DFT results

- Si-site In near the a-SiO2/a-InGaZnO4 interface, 5.8 Å into the amorphous SiO2 from interface 2, at a site bonded to 4 O, Fermi level at the VBM of amorphous InGaZnO4, against tetragonal In and Si: r2SCAN (remark: one site in one model; not converged with the cell's size; not checked against measurements) formation energy, charge state +2 5.96 eV, formation energy, charge state +1 6.39 eV
- GaN [No. 186], periodically ordered alloy containing 1 Mg_Ga per 8 Ga lattice sites, WZ structure, P3m1 Ga7MgN8 cell, charge state q = 0, tension ∥ [0001], other σij = 0: r2SCAN (remark: run without spin, though a magnetic state lies lower at the highest stress) smallest gallium–nitrogen separation at maximum stress between atoms that were neighbours at zero strain 1.94 Å, largest separation of initially neighbouring gallium and nitrogen atoms at the highest stress reached 2.32 Å, smallest magnesium–nitrogen separation at maximum stress between atoms that were neighbours at zero strain 2.09 Å, largest separation of initially neighbouring magnesium and nitrogen atoms at the highest stress reached 2.23 Å